formula, symmetry, method, result
ordered Ge0.5Si0.5O2, P21, PBE, lattice constant a 5.079 Å; lattice constant b 5.116 Å; lattice constant c 7.144 Å; density 2.947 g/cm³; β of the conventional cell 90.27 °
Ba2TiSnO6, P4/mmm, PBEsol, lattice constant a 4.067 Å; lattice constant c 8.097 Å; density 6.659 g/cm³; mean distance to the nearest neighbour 2.166 Å; shortest distance from Ti to its first shell of neighbours 1.947 Å; longest distance from Ti to its first shell of neighbours 2.034 Å